decomposition of surface-bound CH2N to surface-bound HCN and hydrogen adatom on Co(0001)
functional: harmonic transition-state theory on optB88-vdW//rev-vdW-DF2
remark: the same calculation in rev-vdW-DF2 missed its lab check on barriers
log10(kf/s⁻¹) at 200 °C: 5.1
log10(kf/s⁻¹) at 300 °C: 6.5
log10(kf/s⁻¹) at 400 °C: 7.5
log10 of the backward rate constant in site⁻¹ s⁻¹ at 300 °C and unit coverages: 4.4

NH_ads → H_ads + N_ads on tetragonal-phase MoSi2(112), Si-terminated
functional: harmonic transition-state theory on optB88-vdW//rev-vdW-DF2
remark: the same calculation in rev-vdW-DF2 missed its lab check on barriers
log10(kf/s⁻¹) at 200 °C: 0.9
log10(kf/s⁻¹) at 300 °C: 3.1
log10(kf/s⁻¹) at 400 °C: 4.6

CH3C(O)CHC(CH2)O* → CH3CCHC(CH2)O* + O* on Si-precovered Co/Si-terminated CoSi(100) (15.4 Si/nm²), periodic surface cell of 1.17 square nanometres
functional: harmonic transition-state theory on r²SCAN+rVV10//rev-vdW-DF2
remark: the same calculation in rev-vdW-DF2 missed its lab check on clean surfaces' barriers; the surface itself rearranges; an adsorbed state may be short-lived; the layer rearranges into a higher form than its reference, and a lower one may exist; the slab's lower magnetic state isn't used
log10(kf/s⁻¹) at 200 °C: 10.5
log10(kf/s⁻¹) at 300 °C: 11.0
log10(kf/s⁻¹) at 400 °C: 11.3

the reaction CHC* → CH* + C* on N-terminated ε-TaN(10-11)
functional: harmonic transition-state theory on rev-vdW-DF2
remark: this method missed its lab check on barriers
log10(kf/s⁻¹) at 200 °C: -11.9
log10(kf/s⁻¹) at 300 °C: -7.5
log10(kf/s⁻¹) at 400 °C: -4.4
log10 of the backward rate constant in site⁻¹ s⁻¹ at 300 °C and unit coverages: -6.7

Co(CH2CHCH2)_ads → Co_ads + CH2CHCH2_ads step on the Si-terminated CoSi2(111) surface
functional: harmonic transition-state theory on RPBE//rev-vdW-DF2
log10(kf/s⁻¹) at 200 °C: 3.4
log10(kf/s⁻¹) at 300 °C: 5.1
log10(kf/s⁻¹) at 400 °C: 6.2
log10 of the backward rate constant in site⁻¹ s⁻¹ at 300 °C and unit coverages: 11.6

decomposition of surface-bound MoH2 to surface-bound MoH and hydrogen adatom on Mo(111)
functional: harmonic transition-state theory on optB88-vdW//rev-vdW-DF2
remark: the same calculation in rev-vdW-DF2 missed its lab check on barriers
log10(kf/s⁻¹) at 200 °C: 10.2
log10(kf/s⁻¹) at 300 °C: 10.8
log10(kf/s⁻¹) at 400 °C: 11.2
log10 of the backward rate constant in site⁻¹ s⁻¹ at 300 °C and unit coverages: 11.5

the reaction IrH(PF3)* → Ir(PF3)* + H* on Al/Ir-terminated IrAl(110)
functional: harmonic transition-state theory on rev-vdW-DF2
remark: this method missed its lab check on barriers
log10(kf/s⁻¹) at 200 °C: 9.3
log10(kf/s⁻¹) at 300 °C: 10.0
log10(kf/s⁻¹) at 400 °C: 10.6
log10 of the backward rate constant in site⁻¹ s⁻¹ at 300 °C and unit coverages: 11.1

reaction Ti(C6H6)* → Ti(cyclo[CCHCHCHCHCH])* + H* on Al-terminated Al3Ti(110)
functional: harmonic transition-state theory on optB88-vdW//rev-vdW-DF2
remark: the same calculation in rev-vdW-DF2 missed its lab check on barriers
log10(kf/s⁻¹) at 200 °C: -5.1
log10(kf/s⁻¹) at 300 °C: -2.0
log10(kf/s⁻¹) at 400 °C: 0.1
log10 of the backward rate constant in site⁻¹ s⁻¹ at 300 °C and unit coverages: 3.9

RhH(PF3)4* + H* -> Rh(PF3)4* + H2* on Al/Rh-terminated RhAl (110)
functional: harmonic transition-state theory on rev-vdW-DF2
remark: this method missed its lab check on barriers; the barrier may be too low, as DFT didn't follow the whole path
log₁₀(k1/s⁻¹), forward step, per site with θ = 1 for each adsorbed reactant, T = 200 °C: 6.5
log₁₀(k1/s⁻¹), forward step, per site with θ = 1 for each adsorbed reactant, T = 300 °C: 7.7
log₁₀(k1/s⁻¹), forward step, per site with θ = 1 for each adsorbed reactant, T = 400 °C: 8.7
log10 of the backward rate constant in site⁻¹ s⁻¹ at 300 °C and unit coverages: 0.0

CHCHCCHCH dissociation into CHCHC and C2H2 on the Si-terminated (011) surface of PtSi (lattice axes b < a < c)
functional: harmonic transition-state theory on r²SCAN+rVV10//rev-vdW-DF2
remark: the same calculation in rev-vdW-DF2 missed its lab check on barriers
log10(kf/s⁻¹) at 200 °C: -16.0
log10(kf/s⁻¹) at 300 °C: -10.8
log10(kf/s⁻¹) at 400 °C: -7.1

CH3NH2* → CH3NH* + H* on Al/Sc-terminated Al3Sc(111)
functional: harmonic transition-state theory on rev-vdW-DF2
remark: this method missed its lab check on barriers
log10(kf/s⁻¹) at 200 °C: 3.1
log10(kf/s⁻¹) at 300 °C: 4.9
log10(kf/s⁻¹) at 400 °C: 6.2
log10 of the backward rate constant in site⁻¹ s⁻¹ at 300 °C and unit coverages: 1.4
reactive sticking coefficient at 300 °C (log10): -1.7

reaction C2H6* → C2H5* + H* on Si-terminated ZrSi2(021) (axes c < a < b)
functional: harmonic transition-state theory on RPBE//rev-vdW-DF2
remark: the barrier may be too low, as DFT didn't follow the whole path; the reactant is unbound in this method, so this means little
log10(kf/s⁻¹) at 200 °C: -4.2
log10(kf/s⁻¹) at 300 °C: -1.6
log10(kf/s⁻¹) at 400 °C: 0.2

the reaction Ru(PhEt)(chd)* → Ru(chd)* + PhEt* on Ru(0001) precovered with 5.0 H per nm², 1.59 nm² cell, PhEt: ethylbenzene, chd: 1,3-cyclohexadiene
functional: harmonic transition-state theory on RPBE//rev-vdW-DF2
remark: the search may have missed a lower arrangement of the layer; the path may rise further; only an estimate, as no saddle converged; may be too fast, as any rise to the separated fragments isn't counted; the reactant is unbound in this method, so this means little
log10(kf/s⁻¹) at 200 °C: -1.1
log10(kf/s⁻¹) at 300 °C: 1.2
log10(kf/s⁻¹) at 400 °C: 2.9

decomposition of surface-bound NH2N to surface-bound NH2 and nitrogen adatom on Ir(111)
functional: harmonic transition-state theory on rev-vdW-DF2
remark: this method missed its lab check on barriers
log10(kf/s⁻¹) at 200 °C: 7.0
log10(kf/s⁻¹) at 300 °C: 8.0
log10(kf/s⁻¹) at 400 °C: 8.7
log10 of the backward rate constant in site⁻¹ s⁻¹ at 300 °C and unit coverages: -0.8

decomposition of surface-bound CH3C(CH)NC to surface-bound CH3C(C)NC and hydrogen adatom on Ni(111)
functional: harmonic transition-state theory on r²SCAN+rVV10//rev-vdW-DF2
remark: the same calculation in rev-vdW-DF2 missed its lab check on barriers
log10(kf/s⁻¹) at 200 °C: 8.5
log10(kf/s⁻¹) at 300 °C: 9.3
log10(kf/s⁻¹) at 400 °C: 9.8
log10 of the backward rate constant in site⁻¹ s⁻¹ at 300 °C and unit coverages: 8.1

NiSi(010) surface step H2O(ad) → OH(ad) + H(ad) (Ni/Si-terminated, cell edges b < a < c)
functional: harmonic transition-state theory on RPBE//rev-vdW-DF2
log10(kf/s⁻¹) at 200 °C: 12.0
log10(kf/s⁻¹) at 300 °C: 12.1
log10(kf/s⁻¹) at 400 °C: 12.3
log10 of the backward rate constant in site⁻¹ s⁻¹ at 300 °C and unit coverages: 2.4
reactive sticking coefficient at 300 °C (log10): -2.7

the reaction CH3C* → CH3* + C* on Al-terminated θ-CuAl2(001)
functional: harmonic transition-state theory on RPBE//rev-vdW-DF2
log10(kf/s⁻¹) at 200 °C: -8.2
log10(kf/s⁻¹) at 300 °C: -4.4
log10(kf/s⁻¹) at 400 °C: -1.7
log10 of the backward rate constant in site⁻¹ s⁻¹ at 300 °C and unit coverages: -1.2

elementary step cyclo[CH2CH2CHCHCH2CHCHCH]* → cyclo[CH2CHCHCH2CHCHCHCH]* + H* on the Cu(111) surface
functional: harmonic transition-state theory on rev-vdW-DF2
remark: this method missed its lab check on barriers
log10(kf/s⁻¹) at 200 °C: 5.3
log10(kf/s⁻¹) at 300 °C: 6.6
log10(kf/s⁻¹) at 400 °C: 7.6
log10 of the backward rate constant in site⁻¹ s⁻¹ at 300 °C and unit coverages: 8.6

reaction Ti(N(CH3)2)2Cp(NH)* → Ti(N(CH3)2)2CpN* + H* on N/Ti-terminated TiN(100)
functional: harmonic transition-state theory on optB88-vdW//rev-vdW-DF2
remark: the same calculation in rev-vdW-DF2 missed its lab check on barriers
log10(kf/s⁻¹) at 200 °C: -2.6
log10(kf/s⁻¹) at 300 °C: 0.2
log10(kf/s⁻¹) at 400 °C: 2.2
log10 of the backward rate constant in site⁻¹ s⁻¹ at 300 °C and unit coverages: 5.8

reaction Ti(N(CH3)2)3(Cp)* → Ti(CH3NCH2)(N(CH3)2)2(Cp)* + H* on Si-terminated TiSi(210) (axes b < c < a)
functional: harmonic transition-state theory on RPBE//rev-vdW-DF2
remark: the reactant is unbound in this method, so this means little
log10(kf/s⁻¹) at 200 °C: 0.1
log10(kf/s⁻¹) at 300 °C: 2.2
log10(kf/s⁻¹) at 400 °C: 3.7

surface reaction TiF3(ads) → TiF2(ads) + F(ads) on C49-TiSi2(021) with Si termination (lattice parameters a < c < b)
functional: harmonic transition-state theory on RPBE//rev-vdW-DF2
remark: the surface itself rearranges
log10(kf/s⁻¹) at 200 °C: 6.6
log10(kf/s⁻¹) at 300 °C: 7.7
log10(kf/s⁻¹) at 400 °C: 8.5
log10 of the backward rate constant in site⁻¹ s⁻¹ at 300 °C and unit coverages: 8.4

bond-breaking step SiH4* → SiH3* + H* on chlorine-precovered rhodium (111), 7.0 Cl nm⁻², periodic surface cell of 1.01 square nanometres
functional: harmonic transition-state theory on rev-vdW-DF2
remark: this method missed its lab check on clean surfaces' barriers; an adsorbed state may be short-lived; it may split as it lands
log10(kf/s⁻¹) at 200 °C: 12.7
log10(kf/s⁻¹) at 300 °C: 12.8
log10(kf/s⁻¹) at 400 °C: 12.8

the reaction AlCl2* → AlCl* + Cl* on Al-terminated γ-TiAl(110)
functional: harmonic transition-state theory on r²SCAN+rVV10//rev-vdW-DF2
remark: the same calculation in rev-vdW-DF2 missed its lab check on barriers; the slab's lower magnetic state isn't used
log10(kf/s⁻¹) at 200 °C: 8.8
log10(kf/s⁻¹) at 300 °C: 9.5
log10(kf/s⁻¹) at 400 °C: 10.0
log10 of the backward rate constant in site⁻¹ s⁻¹ at 300 °C and unit coverages: 11.5

WO(OH)Cl2_ads → WO2Cl2_ads + H_ads on silicon-terminated tetragonal WSi2(112)
functional: harmonic transition-state theory on optB88-vdW//rev-vdW-DF2
remark: the same calculation in rev-vdW-DF2 missed its lab check on barriers; the surface itself rearranges
log10(kf/s⁻¹) at 200 °C: 7.1
log10(kf/s⁻¹) at 300 °C: 8.2
log10(kf/s⁻¹) at 400 °C: 9.0

reaction CN* → C* + N* on Si-terminated IrSi(011) (axes b < a < c)
functional: harmonic transition-state theory on r²SCAN+rVV10//rev-vdW-DF2
remark: the same calculation in rev-vdW-DF2 missed its lab check on barriers; the barrier may be too low, as DFT didn't follow the whole path
log10(kf/s⁻¹) at 200 °C: -21.1
log10(kf/s⁻¹) at 300 °C: -15.2
log10(kf/s⁻¹) at 400 °C: -11.1
log10 of the backward rate constant in site⁻¹ s⁻¹ at 300 °C and unit coverages: 2.6

the reaction Mo(N(CH3)2)2* → Mo(CH3NCH2)(N(CH3)2)* + H* on Si-terminated Mo3Si(110)
functional: harmonic transition-state theory on optB88-vdW//rev-vdW-DF2
remark: the same calculation in rev-vdW-DF2 missed its lab check on barriers; the barrier may be too low, as DFT didn't follow the whole path
log10(kf/s⁻¹) at 200 °C: 3.5
log10(kf/s⁻¹) at 300 °C: 5.3
log10(kf/s⁻¹) at 400 °C: 6.5
log10 of the backward rate constant in site⁻¹ s⁻¹ at 300 °C and unit coverages: 7.0

scission of surface-bound C2H5 into surface-bound CH3 and CH2 on W(110)
functional: harmonic transition-state theory on rev-vdW-DF2
remark: this method missed its lab check on barriers
log10(kf/s⁻¹) at 200 °C: 2.4
log10(kf/s⁻¹) at 300 °C: 4.4
log10(kf/s⁻¹) at 400 °C: 5.9
log10 of the backward rate constant in site⁻¹ s⁻¹ at 300 °C and unit coverages: -2.3

the reaction CH3C* → CH3* + C* on Mo/N-terminated β-Mo2N(001)
functional: harmonic transition-state theory on rev-vdW-DF2
remark: this method missed its lab check on barriers
log10(kf/s⁻¹) at 200 °C: 6.0
log10(kf/s⁻¹) at 300 °C: 7.4
log10(kf/s⁻¹) at 400 °C: 8.5
log10 of the backward rate constant in site⁻¹ s⁻¹ at 300 °C and unit coverages: 4.9

the reaction AlH3(N(CH3)3)* → AlH3* + N(CH3)3* on Al/Ni-terminated NiAl(110)
functional: harmonic transition-state theory on optB88-vdW//rev-vdW-DF2
remark: the same calculation in rev-vdW-DF2 missed its lab check on barriers; only an estimate, as no saddle converged
log10(kf/s⁻¹) at 200 °C: 6.3
log10(kf/s⁻¹) at 300 °C: 7.8
log10(kf/s⁻¹) at 400 °C: 8.8
log10 of the backward rate constant in site⁻¹ s⁻¹ at 300 °C and unit coverages: 9.3
reactive sticking coefficient at 300 °C (log10): 0.0

elementary step PF2* + * → PF* + F* on RuAl(100) with Al termination
functional: harmonic transition-state theory on r²SCAN+rVV10//rev-vdW-DF2
remark: the same calculation in rev-vdW-DF2 missed its lab check on barriers; further bonds break past the saddle
log10(kf/s⁻¹) at 200 °C: 10.4
log10(kf/s⁻¹) at 300 °C: 10.7
log10(kf/s⁻¹) at 400 °C: 11.0
log10 of the backward rate constant in site⁻¹ s⁻¹ at 300 °C and unit coverages: -3.0

bond scission of adsorbed CH2NH that gives CH2* and NH* on the Al-terminated (110) surface of Al3Ta
functional: harmonic transition-state theory on optB88-vdW//rev-vdW-DF2
remark: the same calculation in rev-vdW-DF2 missed its lab check on barriers
log10(kf/s⁻¹) at 200 °C: 5.3
log10(kf/s⁻¹) at 300 °C: 6.8
log10(kf/s⁻¹) at 400 °C: 7.8
log10 of the backward rate constant in site⁻¹ s⁻¹ at 300 °C and unit coverages: -3.1
reactive sticking coefficient at 300 °C (log10): 0.0